We ran HSE06 ΔSCF on r2SCAN geometries on Ti on La's site in hexagonal La2O3 [P-3m1] (charge -1, atom: O with 1 Ti at 1.99 Å and 5 La at 2.67 to 3.13 Å, 2.0 Å from the defect) (remark: such values missed their lab check; the ground state's spin is unsure) and found that its O 1s core-level shift relative to the same site in the perfect crystal is 0.36 eV and its ΔEB(O 1s) relative to the perfect-crystal O site average is 0.09 eV.
When an O atom (neighbours In at 2.03 Å (which has 6 O), In at 2.03 Å (6 O), In at 2.10 Å (6 O); 3.63 Å from the defect) at an O vacancy holding one H (charge -1; as H on metal; the missing O was bonded to 3 In; nearest metals In at 1.8 Å, In at 2.1 Å, In at 2.4 Å, In at 3.4 Å and In at 3.6 Å) in indium zinc oxide (amorphous, 5 In per 1 Zn) is calculated with LAK ΔSCF on r2SCAN geometries (remark: not checked against measurements; a learned potential made the glass; it may ionize in a larger cell; metals trap two of the electrons, and in HSE06 such forms are almost never as stable as charge +1; without the cell's charged background, about 0.2 eV higher per unit of positive charge), the core-electron binding energy shift ΔCEBE of O 1s from the O mean in the defect-free film is -0.45 eV.
We ran PBEsol ΔSCF on r2SCAN geometries on F on O's site next to Li on Ga's site in β-Ga2O3 [C2/m] (charge -1, on the O site with 3 Ga at 1.84 to 1.94 Å and the Ga site with 4 O at 1.84 to 1.87 Å, atom: O with 2 Ga at 1.78 to 1.84 Å and 1 Li at 1.84 Å, 1.8 Å from the defect) (remark: such values missed their lab check) and found that its O 1s core-level shift relative to the same site in the perfect crystal is -1.62 eV and its ΔEB(O 1s) relative to the perfect-crystal O site average is -1.51 eV.
We ran r2SCAN ΔSCF on r2SCAN+rVV10 geometries on an O atom (in a molecule with no bond to the surface; bonded to H and Si; accepting an H bond from O, donating an H bond to O) of intact adsorbed SiMe3(OH) on non-crystalline SiO2 carrying 4.1 OH per nm² of surface (0.69 nm⁻² coverage) (remark: not checked against measurements; one small patch, and a learned potential made the glass; the surface is metastable, as it has a lower form) and found that its core-level O 1s binding-energy shift (relative to O bonded to H and Si in gaseous SiMe3(OH)) is -0.33 eV, its initial-state part of the O 1s shift (relative to O bonded to H and Si in gaseous SiMe3(OH)) is 0.75 eV and its final-state (screening) part of the O 1s shift (relative to O bonded to H and Si in gaseous SiMe3(OH)) is -1.08 eV.
We ran HSE06 ΔSCF on r2SCAN geometries on a nearest-neighbor Hf_Al–Zr_Al pair in sapphire (Al2O3) (charge -2, atom: O with 2 Al at 1.73 to 1.78 Å, 1 Hf at 2.11 Å and 1 Zr at 2.13 Å, 2.1 Å from the defect) (remark: such values missed their lab check) and found that its binding-energy shift of the O 1s photoemission peak from its position in the defect-free material is -1.82 eV.
We ran r2SCAN ΔSCF on HSE06 geometries on an O atom (bonded to 3 Al at 1.81 to 1.83 Å; 2.4 Å from the defect's centre; 3.9 Å into the amorphous Al2O3 from the other interface) at an O vacancy (charge 0; 5.2 Å into the amorphous Al2O3 from the interface) in a stack of non-crystalline ZrO2 layer over a non-crystalline Al2O3 underlayer (remark: atoms' shifts narrowly missed their lab check; one small model of the interface) and found that its O 1s core-level shift relative to the same atom in the defect-free structure is 0.21 eV.
When an O atom (neighbours Ga at 1.82 Å (which has 4 O), In at 2.12 Å (6 O), In at 2.15 Å (6 O)) in indium gallium oxide (amorphous, 1 In per 2 Ga) (pristine, quenched model 6) is calculated with r2SCAN ΔSCF (remark: not checked against measurements; a learned potential made the glass), the core-electron binding energy shift ΔCEBE of O 1s from the O mean in the defect-free film is -0.73 eV.
We ran HSE06 ΔSCF on r2SCAN+rVV10 geometries on an O atom (in HO2; bonded to H and O, and to Ti of the surface; donating an H bond to O) of the adsorbed product of the step OH* + H2O2 → OOH* + H2O on TiO2(001) (anatase, hydroxylated, terminal OH at 4.7 nm⁻²) (0.78 nm⁻² coverage) (remark: not checked against measurements; the real surface's full reconstruction is left out; the product may have lower forms; less sure, as electrons probably drifted into a level that the hole pulls down) and found that its O 1s CLS vs. gaseous H2O2 (O site bonded to H and O) is -1.60 eV.
When an O atom (of a hydroxyl; neighbours In at 2.22 Å (which has 5 O), In at 2.23 Å (5 O), In at 2.23 Å (6 O); H at 1.019 Å; 1.02 Å from the defect) at interstitial H (charge +1; as a hydroxyl; nearest metals Ga at 2.4 Å, In at 2.6 Å, In at 2.6 Å, In at 2.7 Å and In at 2.9 Å) in indium gallium oxide (amorphous, 1 In per 1 Ga) is calculated with r2SCAN ΔSCF (remark: a learned potential made the glass; without the cell's charged background, about 0.2 eV higher per unit of positive charge), the core-electron binding energy shift ΔCEBE of O 1s from the O mean in the defect-free film is 1.42 eV.
When an O atom (neighbours Zn at 1.94 Å (which has 4 O), Zn at 1.99 Å (4 O), Zn at 2.06 Å (4 O), Zn at 2.07 Å (4 O); 3.94 Å from the defect) at an O vacancy (charge 0; the missing O was bonded to 4 Zn; nearest metals Zn at 1.2 Å, Zn at 1.5 Å, Zn at 2.6 Å, Zn at 3.0 Å and Zn at 3.0 Å) in indium zinc oxide (amorphous, 1 In per 3 Zn) is calculated with r2SCAN ΔSCF (remark: not checked against measurements; a learned potential made the glass; it may ionize in a larger cell; includes a lasting rearrangement of the glass), the core-electron binding energy shift ΔCEBE of O 1s from the O mean in the defect-free film is 0.15 eV.
When an O atom (bonded to 2 Si of the surface; one of 2 alike) of reacted RuO4 (split into ClO2Ru (with Cl from the slab, on Si) and 2 × O (on Si)) on Cl/Si(111) (1 ML, one Cl on each top Si) (0.87 nm⁻² coverage) is calculated with PBEsol ΔSCF on r2SCAN+rVV10 geometries (remark: not checked against measurements; other products may be lower), the O 1s BE shift (reference: O attached to Ru in RuO4 vapor) is -2.72 eV.
When an O atom (bonded to H and C; donating an H bond to O) of intact adsorbed hexafluoroacetylacetone (enol) on bare In0.5Ga0.5As(110) (coverage 0.69 per nm²) is calculated with PBEsol ΔSCF on r2SCAN+rVV10 geometries (remark: not checked against measurements; the alloy is an ordered stand-in), the oxygen 1s core-level binding-energy shift relative to O bonded to H and C in gaseous Hhfac is -3.16 eV.
When an O atom (in CO; bonded to C; one of 2 alike) of the adsorbed product of the step Co(C5H5)(CO)* → Co(C5H5)* + CO* (earlier: CoCp(CO)2 dissociates at its bond to CO) on adsorbate-free Cu(111) (1.14 nm⁻² coverage) is calculated with RPBE ΔSCF on r2SCAN+rVV10 geometries (remark: not checked against measurements; may be in another magnetic state; the product may have lower forms), the ΔEB(O 1s) + Φ(adsorbate-free surface), relative to gaseous (C5H5)Co(CO)2, O bonded to C is -2.91 eV.
We ran PBEsol ΔSCF on r2SCAN+rVV10 geometries on an O atom (in C2H3O2; bonded to C; accepting 2 H bonds from O) of reacted acetic acid (split into C2H3O2 (on Zr) and H (on O)) on hydroxylated monoclinic ZrO2(001), with 7.5 bridging OH per nm² (coverage 0.93 per nm²) (remark: not checked against measurements; other products may be lower) and found that its O 1s BE shift (reference: O attached to C in AcOH vapor) is -1.63 eV.
When a nearest-neighbor O_P–Va_Ga pair in 3C-GaP (charge -2, atom: O with 3 Ga at 1.99 Å, part of the defect) is calculated with PBEsol ΔSCF on r2SCAN geometries (remark: such values missed their lab check; one k-point can split like atoms by about 0.3 eV), the O 1s XPS chemical shift vs. O on the P site (q = +1) is -0.77 eV.
When an O atom (bonded to 2 Si at 1.66 to 1.67 Å with an angle of 142°; 1.7 Å from the defect's centre; 0.1 Å into the amorphous HfO2 from the interface) at a Si dangling bond (backed by two Si and one O) (charge 0; spin moment 1 μB; 0.5 Å into the Si from the interface) in a stack of (001)Si/HfO2 structure is calculated with r2SCAN ΔSCF on HSE06 geometries (remark: atoms' shifts narrowly missed their lab check; one small model of the interface; the mean of any spin-split line), the O 1s chemical shift from the average binding energy in the bulk-like region of the amorphous HfO2 in the absence of the defect is 0.97 eV.
When an O atom (bonded to 1 Si at 1.58 Å and 1 Hf at 2.00 Å with an angle of 125°; 3.7 Å from the defect's centre; 0.7 Å into the amorphous SiO2 from the interface) at an O vacancy with added 2 F (charge 0; 0.7 Å into the orthorhombic Hf0.5Zr0.5O2 from the interface) in a stack of orthorhombic Hf0.5Zr0.5O2(100) slab supported on non-crystalline SiO2 is calculated with HSE06 ΔSCF (remark: atoms' shifts narrowly missed their lab check; one small model of the interface; the alloy is an ordered stand-in; includes this model's interface dipole), the chemical shift of the O 1s line relative to its mean in defect-free orthorhombic Hf0.5Zr0.5O2 is -0.45 eV.
When an O atom (bonded to 3 Al at 1.77 to 1.81 Å; 2.7 Å from the defect's centre; 1.1 Å into the amorphous Al2O3 from the interface) at an O vacancy (charge +2; 1.1 Å into the amorphous In3GaZn2O8 from the interface) in a stack of non-crystalline Al2O3 layer over a non-crystalline In3GaZn2O8 underlayer is calculated with r2SCAN ΔSCF on HSE06 geometries (remark: atoms' shifts narrowly missed their lab check; one small model of the interface; includes a wider rearrangement of the stack), the O 1s chemical shift from the average binding energy in the bulk-like region of the amorphous Al2O3 in the absence of the defect is 1.47 eV.
We ran PBEsol ΔSCF on HSE06 geometries on an O atom (bonded to 1 Ga at 1.97 Å and 2 Hf at 2.05 to 2.11 Å; 2.3 Å from the defect's centre; 1.0 Å into the amorphous HfO2 from the interface at the Ga face (0001) of GaN) at an O vacancy (charge +2; 2.5 Å into the amorphous HfO2 from the interface at the Ga face (0001) of GaN) in a stack of GaN(0001)–HfO2 interface structure (remark: atoms' shifts narrowly missed their lab check; one small model of the interface) and found that its O 1s chemical shift from the average binding energy in the bulk-like region of the amorphous HfO2 in the absence of the defect is 0.75 eV, its ΔE_init(O 1s) relative to the mean binding energy inside defect-free a-HfO2 is 0.83 eV and its final-state shift ΔEFS(O 1s) vs. the mean line inside a-HfO2 without the defect is -0.08 eV.
When an O atom (bonded to 4 Hf at 2.11 to 2.69 Å; 2.5 Å from the defect's centre; 2.7 Å into the amorphous HfO2 from the interface) at interstitial O (charge 0; 1.8 Å into the amorphous HfO2 from the interface) in a stack of non-crystalline HfO2 layer over a non-crystalline SiO2 underlayer is calculated with r2SCAN ΔSCF on HSE06 geometries (remark: atoms' shifts narrowly missed their lab check; one small model of the interface; includes a wider rearrangement of the stack; atoms move off their sites), the O 1s core-level shift relative to the same atom in the defect-free structure is 0.24 eV.
We ran r2SCAN ΔSCF on HSE06 geometries on an O atom (bonded to 2 Al at 1.78 to 1.92 Å and 2 Zn at 2.02 to 2.15 Å; 2.7 Å from the defect's centre; 0.2 Å into the amorphous Al2O3 from the interface) at an O vacancy with added F (charge +1; 2.1 Å into the amorphous Al2O3 from the interface) in a stack of non-crystalline Al2O3 layer over a non-crystalline InGaZn4O7 underlayer (remark: atoms' shifts narrowly missed their lab check; one small model of the interface) and found that its O 1s chemical shift from the average binding energy in the bulk-like region of the amorphous Al2O3 in the absence of the defect is 0.26 eV.
We ran HSE06 ΔSCF on r2SCAN geometries on a nearest-neighbor Ga_Ge–Sb_Ge pair in argutite (GeO2) (charge 0, atom: O with 1 Ge at 1.87 Å, 1 Sb at 1.93 Å and 1 Ga at 1.96 Å, 1.9 Å from the defect) (remark: such values missed their lab check) and found that its binding-energy shift of the O 1s photoemission peak from its position in the defect-free material is -0.03 eV.
When an O atom (neighbours Zn at 1.96 Å (which has 4 O), Zn at 1.97 Å (4 O), Zn at 2.02 Å (4 O), Zn at 2.07 Å (4 O)) in gallium zinc oxide (amorphous, 1 Ga per 5 Zn) (pristine, quenched model 4) is calculated with LAK ΔSCF on r2SCAN geometries (remark: not checked against measurements; a learned potential made the glass), the core-electron binding energy shift ΔCEBE of O 1s from the O mean in the defect-free film is -0.05 eV.
When an O atom (neighbours Ga at 1.80 Å (which has 4 O), Ga at 1.95 Å (5 O), In at 2.14 Å (5 O); 2.65 Å from the defect) at interstitial H (charge -1; as H on metal; nearest metals In at 1.9 Å, In at 1.9 Å, In at 2.8 Å, Ga at 3.0 Å and Ga at 3.1 Å) in amorphous multicomponent oxide with In, Ga and Zn cations in a mole ratio of 2:3:1 is calculated with HSE06 ΔSCF on r2SCAN geometries (remark: not checked against measurements; a learned potential made the glass; usually not the lowest form at this charge; includes a lasting rearrangement of the glass; without the cell's charged background, about 0.2 eV higher per unit of positive charge), the core-electron binding energy shift ΔCEBE of O 1s from the O mean in the defect-free film is -1.03 eV.